Calculated properties

PtCo₃Mn₄ (P4/mmm)
functional: HSE06
net moment: 2.46 μB/atom

Co₂NbTaSi₄ (P4̄m2), same cell size and shape as TaNbCo₂Al₄
functional: r2SCAN
mean distance to the nearest neighbour: 2.633 Å
mean distance from the Si site to its 12 nearest neighbours: 2.742 Å

C6H6Se4 (P21), at 1 GPa
functional: MS0
calculated band gap: 1.13 eV

CoTi₆S₂ (P6̄2m)
functional: PBEsol
density of states within about 0.2 eV of the Fermi level: 0.670 states/eV per atom

GaCuClBr₃ (P1)
functional: PET-OMAD-S (machine-learned potential)
remark: without LO-TO splitting
top optical phonon: 327 cm-1

In₂V₃TiC₂ (P3m1)
functional: PBEsol
volume: 13.3 Å³/atom

Fe6BSi2 (P-62m)
functional: PBEsol+DMFT
largest lasting moment of a d shell in the paramagnet: 1.529 μB
largest instantaneous moment of a d shell: 2.143 μB
mass enhancement of the quasiparticles: 3.478

Si₃Ge₄ (C2/m), under 2 GPa
functional: LDA
calculated smallest direct gap: 0.852 eV